vdW-DF-cx predicts that a 2D sheet of AsBrW (under +2% of biaxial strain in its plane) (remark: doubtful) has a valence band maximum below the vacuum level of 6.09 eV. PBE+D3(BJ) predicts that the (10-10) surface of wurtzite BP (13.8 Å film) has a valence band maximum below the vacuum level of 4.93 eV. vdW-DF-cx predicts that a 2D sheet of O2Pt [#186] (1 layer) has a valence band maximum below the vacuum level of 7.11 eV. HSE06@PBE gives the (111) surface of cubic I6PtRb2 (12.9 Å film) a valence band maximum below the vacuum level of 6.07 eV.